Computed values

crystal; space group; system; functional; remark; surface energy [J m⁻²]
Be2SrN2(001) surface; I4/mcm; another cut; r²SCAN+rVV10; may be polar; 2.0
RuAcGe(110) surface; I41md; -; r2SCAN meta-GGA; -; 1.1